DFT results

At the r²SCAN+U level, a (331) slab of rocksalt chromium nitride [Fm$\bar{3}$m, No. 225] shows a surface energy per unit area of 3.34 J/m^2.
At the r²SCAN+rVV10 level, the (010) surface of CdC2O2N2H6I2 [P-1] shows a surface energy per unit area of 0.14 J/m^2.
According to r2SCAN, a (116) slab of Ga$_{2}$Mn$_{5}$Si [I4/mmm, No. 139] has a surface energy per unit area of 1.62 J/m^2.
According to r2SCAN, the (101) surface of Ba2Si5N8 [Pmn21] (remark: perhaps lowered by a distortion) has a surface energy per unit area of 1.78 J/m^2.